First-principles data

According to r2SCAN+U+rVV10, NiSb2O6 (P42/mnm) has a bulk elastic modulus of 207 GPa. At the r2SCAN+rVV10 level, CoAl5 (I4/mcm) shows a bulk elastic modulus of 111 GPa. At the r2SCAN meta-GGA level, PbAu3O6 (R-3) shows a bulk elastic modulus of 58 GPa. At the GGA-PBEsol level, RbCeTe2 (R-3m) shows a bulk elastic modulus of 26 GPa. At the r2SCAN meta-GGA level, Ho2AlSi2 (Immm) shows a bulk elastic modulus of 97 GPa. At the r2SCAN meta-GGA level, Zr2CBi (P63/mmc) shows a bulk elastic modulus of 128 GPa. According to r2SCAN meta-GGA, LaRuGeH (P4/nmm) has a bulk elastic modulus of 85 GPa. At the r2SCAN meta-GGA level, Na6ZnO4 (P63mc) shows a bulk elastic modulus of 61 GPa. At the r2SCAN meta-GGA level, CdRh2O4 (Pnma) shows a bulk elastic modulus of 212 GPa. According to r2SCAN+rVV10, ZrGeSb (P4/nmm) has a bulk elastic modulus of 109 GPa. According to r2SCAN meta-GGA, LiCu (Fd-3m) has a bulk elastic modulus of 61 GPa. At the r2SCAN meta-GGA level, Pr2ZnAl (P4/mmm) shows a bulk elastic modulus of 53 GPa. At the r2SCAN meta-GGA level, ZnZrNb2O8 (C2/c) shows a bulk elastic modulus of 133 GPa. At the r2SCAN meta-GGA level, Nb4GaGeC2 (P-6m2) shows a bulk elastic modulus of 195 GPa. According to r2SCAN+rVV10, PtSnS (P213) has a bulk elastic modulus of 130 GPa. At the r2SCAN+rVV10 level, TiTe3 (P21/m) shows a bulk elastic modulus of 35 GPa. According to r2SCAN meta-GGA, CaHf4N5 (I4/m) has a bulk elastic modulus of 247 GPa. At the r2SCAN meta-GGA level, Ba3Zn2Al (C2/c) shows a bulk elastic modulus of 24 GPa. At the r2SCAN meta-GGA level, Li5Zn2Ge2 (P-3m1) shows a bulk elastic modulus of 50 GPa. At the r2SCAN meta-GGA level, Ti3ReTc2 (P4/mmm) shows a bulk elastic modulus of 225 GPa. According to r2SCAN+rVV10, (H3O)4HfWF12 (C2/m) has a bulk elastic modulus of 12 GPa. According to r2SCAN+rVV10, Mg2ZnO3 (Cmc21) has a bulk elastic modulus of 135 GPa. At the r2SCAN meta-GGA level, V2B (I4/mcm) shows a bulk elastic modulus of 255 GPa. At the r2SCAN meta-GGA level, Y2NiIr3 (R-3m) shows a bulk elastic modulus of 192 GPa.